First-principles data

compound & symmetry & case & functional & remark & result \\
\hline
orthorhombic Ti3TaCN & Imm2 & - & OFR2 & doubtful: it includes the strain energy of another functional's geometry & enthalpy of formation -1.02 eV per atom \\
tetragonal InLaAgSr & P4mm & - & SCAN+rVV10 & - & theoretical band gap Eg 0.00 eV \\
orthorhombic Ru2V & Immm & +0.8% isotropic strain within the (100) plane & GGA-PBEsol & without LO-TO splitting & maximum zone-center phonon frequency (no LO-TO splitting) 232 1/cm \\
trigonal YSr2S3 & P-3m1 & - & PET-OMat-S (machine-learned potential) & without LO-TO splitting & maximum zone-center phonon frequency (no LO-TO splitting) 265 1/cm \\